crystal  space group  case  theory  remark  result
Zn₄SSe₂Te  I-42m, tetragonal  -3% uniaxial strain along [001]  GGA-PBEsol  doubtful  orientationally averaged electronic relative permittivity ε_r,∞ 7.603; direction-averaged n(0) 2.757
ordered Mg₀.₂₅Zn₀.₇₅S  P-43m, cubic  -  PET-MAD-S 1.6 (machine-learned potential)  -  ΔE_f -1.18 eV atom⁻¹